crystal & space group & case & functional & remark & result \\
\hline
palladium diphosphide (PdP2) & #15 & - & RPBE//rev-vdW-DF2 & not checked against measurements; counts from a falsely ferromagnetic state of an element & energy of formation (from solid Pd and black phosphorus) -0.45 eV per atom \\
isolated Al⁰–Ca⁰ atom pair & - & lowest state found, impact parameter b = 0, vs. Ecm & scalar-relativistic CCSD(T) & not checked against measurements & distance of closest approach (at 1000 eV) 0.4258 Å; distance of closest approach (at 3000 eV) 0.2642 Å \\
AlCl3 on a TiN(111) slab whose next N layer is fully exchanged for O & - & coverage 1.08 × 10¹⁴ cm⁻², molecular state & rev-vdW-DF2 & an idealized termination; a bond of the surface opens & shortest bond from adsorbate Cl to surface Ti 2.35 Å \\
porous organosilica glass (SiCOH) with Me/Si = 2/3 (simulation cell: Si27C18O45H54) & - & reaction Si-O + HCl → Si-Cl + H-O of one molecule with one Si-O bond, site selected as typical, Si–O distance 1.62 Å, first shell of 3 O and 1 C for the attacked Si and 2 Si for the leaving O, Si–O–Si = 141° & r2SCAN+rVV10 & this method missed its lab check on reaction energies; the glass is a bond-switching model & free energy of reaction (each gas at 1 bar, 25 °C) 0.86 eV; free energy of reaction (each gas at 1 bar, 400 °C) 1.40 eV; free energy of reaction (each gas at 1 bar, 900 °C) 2.09 eV \\
amorphous indium gallium zinc oxide with an atomic ratio of In:Ga:Zn = 3:2:1 & - & O atom (bonded to 1 In and 2 Ga; 2.97 Å from the defect) at interstitial H (charge +1; as a hydroxyl; nearest metals Ga at 2.4 Å, Ga at 2.7 Å, In at 2.8 Å, Ga at 3.1 Å and Ga at 3.4 Å) & r2SCAN & such values missed their lab check; a learned potential made the glass & quadrupole coupling C_Q of ¹⁷O 5.99 MHz; field-gradient asymmetry η 0.24 \\
interstitial O in a stack of orthorhombic Hf0.5Zr0.5O2 between W(001) electrodes with 6.0 more O per nm² & - & interface #1, 1.9 Å from the electrode's outermost atomic layer, 7.5×10¹³/cm² & LAK & one site in one model; the defect moves or rebonds away from this site; far spins add noise; not checked against measurements & formation energy at the electrode's Fermi level (against O2 molecules) -4.14 eV \\
NO on Si(100)-(2×1) with each dimer atom capped by a single H & - & coverage 0.85 per nm², reacted: its N on 2 Si, inserted into a surface bond, and in the surface 1 Si-Si bond opened & RPBE-D3//r2SCAN+rVV10 & not checked against measurements; other products may be lower & reactive adsorption energy from the gas (negative if exothermic) -1.07 eV \\
Σ13 (510)[001] symmetric tilt grain boundary in diamond-cubic Ge & - & - & r2SCAN & from thin grains and few k-points, so it can be tenths of an eV off; may depend on the cell's size & highest occupied level relative to the bulk valence band maximum -0.26 eV; lowest empty level relative to the bulk conduction band minimum -0.15 eV \\
Si-Si scission by H2O(l) (Si model cluster: Si(OH)3-SiH3) & - & 1 further explicit water, in pure water, associative path & ωB97M-V/SMD//B3LYP-D4 & this method missed its lab check & gas-phase electronic part of the Gibbs energy barrier at 25 °C 157.8 kJ/mol; continuum solvation part of the Gibbs energy barrier at 25 °C -80.2 kJ/mol; zero-point part of the Gibbs energy barrier at 25 °C 0.0 kJ/mol; thermal enthalpy part of the Gibbs energy barrier at 25 °C -2.2 kJ/mol; entropic (-TΔS) part of the Gibbs energy barrier at 25 °C 37.1 kJ/mol \\
Cl-atom loss on electron ionization of gaseous AsFCl (products: AsF⁺ + Cl + 2 e⁻) & - & - & CCSD(T)//ωB97X-D3(BJ) & not checked against measurements & thermochemical threshold energy at 0 K 12.53 eV \\
amorphous Ta2O5 surface bearing 4.7 OH groups per nm² & - & inhibitor layer of aniline (bound by aniline + OH* → C6H6N* + H2O), 1.27 nm² supercell & optB88-vdW//r2SCAN+rVV10 & r2SCAN+rVV10 missed its lab check on layers' densities and losses; one patch of a glass that a learned potential made; the full layer is unfavourable at 200 °C and 100 Pa; the slab has a lower form & reaction energy per added molecule (from 3.1 to 3.9 per nm²) 0.18 eV \\
amorphous SiO2 slab bearing 4.1 OH per square nanometer of surface & - & band of the rock of CH3 bonded to C (mixed with the rock of CH3 bonded to N; rock of CH2 bonded to C and N; the highest in wavenumber of 4 such; one mode per cell) at the reacting site after the step O-H* + Hf(NEtMe)4 → O-Hf(NEtMe)3* + HNEtMe, cell area 1.5 nm² & r2SCAN+rVV10 & such values missed their lab check in r2SCAN+rVV10; one small patch, and a learned potential made the glass; the product may have lower forms & harmonic wavenumber 1231 cm-1 \\
the gas-phase dissociation Rh(MeCp)(C4H6)⁺ → Rh(C4H6)⁺ + MeCp & - & ligand: butadiene & ωB97M-V//ωB97X-D3(BJ) & not checked against measurements & dissociation energy at 0 K 3.79 eV \\
vacancy-compensated Ca-doped zinc-blende Al0.67Sc0.33N (12.5% of cation sites substituted, 4.17% of N sites vacant) & - & fully relaxed, single Al26Sc16Ca6N46 SQS & r2SCAN+rVV10 & not checked against measurements & lattice constant a 4.634 Å \\
rutile TiO2 with 2 In for Ti and 2 interstitial Li in 8 formula units & - & lowest arrangement found, stress-free, space group C2, the ideal rutile cell's axes a ≤ b & r2SCAN+rVV10 & not checked against measurements & lattice constant a 4.779 Å; lattice constant b 4.843 Å; lattice constant c 3.007 Å; volume per formula unit 34.74 Å³; largest deviation of a cell angle from 90° 3.4 degrees \\
NbCl4 on Si-terminated NbSi2(10-12) & - & - & RPBE//rev-vdW-DF2 & the same calculation in rev-vdW-DF2 missed its lab check on binding energies & harmonic free energy of adsorption at 10 Pa (200 °C) 0.24 eV; harmonic free energy of adsorption at 10 Pa (300 °C) 0.53 eV; harmonic free energy of adsorption at 10 Pa (400 °C) 0.82 eV \\